{"compound": "β-Si3N4(0001) with NH2 at 6.0 × 10¹⁴ cm⁻² and NH at 6.0 × 10¹⁴ cm⁻²", "system": "reaction N-H* + Ga(NMe2)3 → N-Ga(NMe2)2* + HNMe2 (first ligand exchange), simulation box cross-sectional area: 1.50 nm2", "method": "RPBE//r²SCAN+rVV10", "remark": "r2SCAN+rVV10 missed its lab check on barriers", "activation barrier (from the adsorbed state) [eV]": 0.61, "transition-state energy (relative to the separated reactants) [eV]": 1.10, "reverse barrier (from the adsorbed products) [eV]": 1.01, "overall barrier (largest rise from any state to a later one, desorption included) [eV]": 1.10}
{"compound": "hydroxylated (101) surface of α-cristobalite SiO2, 4.9 OH nm⁻², all single silanols", "system": "reaction O-VO(OiPr)2* + H → O-VO(OiPr)* + iPrOH (ligand's removal by a hydrogen atom; following O-H* + VO(OiPr)3 → O-VO(OiPr)2* + iPrOH; the grafted V is bonded to one O of the surface), slab model with a 1.63 nm² lateral cell", "method": "RPBE//r²SCAN+rVV10", "remark": "not checked against measurements", "activation barrier (from the adsorbed state) [eV]": 0.24, "transition-state energy (relative to the separated reactants) [eV]": 0.30, "reverse barrier (from the adsorbed products) [eV]": 1.77, "overall barrier (largest rise from any state to a later one, desorption included) [eV]": 0.37}
{"compound": "Ge(100)-2×1 covered by OH and H (one each per dimer), same-side OH arrangement along the dimer row", "system": "reaction O-H* + SiH2Cl2 → O-SiH2Cl* + HCl (first ligand exchange), slab model with a 1.28 nm² lateral cell", "method": "r²SCAN+rVV10", "remark": "this method missed its lab check on barriers", "activation barrier (from the adsorbed state) [eV]": 0.23, "transition-state energy (relative to the separated reactants) [eV]": -0.32, "reverse barrier (from the adsorbed products) [eV]": 0.48, "overall barrier (largest rise from any state to a later one, desorption included) [eV]": 0.47}
{"compound": "bare InN(10-10)", "system": "reaction NH2N(CH3)2(g) → NH2* + N(CH3)2* (dissociative adsorption; NH2 goes to the In atom and N(CH3)2 to the N atom) at two bonded surface atoms (bare In and bare N), slab model with a 1.61 nm² lateral cell", "method": "rev-vdW-DF2//r²SCAN+rVV10", "remark": "r2SCAN+rVV10 missed its lab check on barriers; a carrier lies partly on the slab's underside; a higher saddle may lie on the way", "activation barrier (from the adsorbed state) [eV]": 2.14, "transition-state energy (relative to the separated reactants) [eV]": 0.31, "reverse barrier [eV]": 2.37}
{"compound": "Si(100)-(2×1) fully covered by NH2–Si–Si–H dimers, all oriented the same way within the row", "system": "etch step (*Si)2(*SiH)Si(NH2) + HCl(g) → (*Si)2(*SiH)SiCl + NH3(g) (HCl replacing NH2), simulation box with 1.18 nm² in-plane area", "method": "HSE06-D3(BJ)//r²SCAN+rVV10", "remark": "r2SCAN+rVV10 missed its lab check on barriers; a higher saddle may lie on the way; a proton is already shared or passed in the adsorbed state; the saddle covers only a later part of the step", "activation barrier (from the adsorbed state) [eV]": 0.38}
{"compound": "bare α-Al2O3(0001)", "system": "reaction SiH4 → SiH3* + H* (dissociative adsorption), simulation box cross-sectional area: 1.37 nm2", "method": "RPBE//r²SCAN+rVV10", "remark": "r2SCAN+rVV10 missed its lab check on barriers; other bonds change too", "activation barrier (from the adsorbed state) [eV]": 0.45, "transition-state energy (relative to the separated reactants) [eV]": 0.42, "reverse barrier [eV]": 1.88}
{"compound": "(100) surface of Si0.5Ge0.5 whose dimers each carry OH on silicon and H on germanium, on alternate sides of the row", "system": "etch step (*Ge)2(*GeH)Si(OH) + HBr(g) → (*Ge)(*GeH)SiBr(OH) + *GeH (HBr breaking the Si-Ge back bond), central Si with r(Si–O) = 1.66 Å and r(Si–Ge) = 2.39, 2.39, 2.46 Å before reaction, scissile bond 2.39 Å, A_cell = 1.22 nm²", "method": "HSE06-D3(BJ)//r²SCAN+rVV10 with a ωB97M-V cluster correction", "remark": "r2SCAN+rVV10 missed its lab check on barriers; one random arrangement of the alloy", "activation barrier (from the adsorbed state) [eV]": 1.04, "transition-state energy (relative to the separated reactants) [eV]": 0.56, "reverse barrier [eV]": 0.80, "overall barrier (largest rise from any state to a later one) [eV]": 1.04}